DFT results

Mg (elemental magnesium) [R-3m], V_Mg (q = 0) (site 2 of 2), calculated in a cell of 27 atoms by LAK → electronic DOS in a window of about ±0.4 eV centered on the Fermi energy 0.403 states/eV per atom
BaNbS3 [P6_3/mmc] by rev-vdW-DF2 (remark: doubtful: the average over energy may be far from the value at the Fermi level itself, and can even change the other way) → electronic DOS in a window of about ±0.4 eV centered on the Fermi energy 0.482 states/eV per atom
ordered Hf0.25Zr0.75 [P6_3/mmc], Na_Zr, Na doping level: 16.7% by WC → electronic DOS in a window of about ±0.4 eV centered on the Fermi energy 1.118 states/eV per atom
Ti2MnCo [Fm-3m], neutral Mn-on-Co antisite, 32-atom cell by DFT (PBEsol) → electronic DOS in a window of about ±0.4 eV centered on the Fermi energy 0.590 states/eV per atom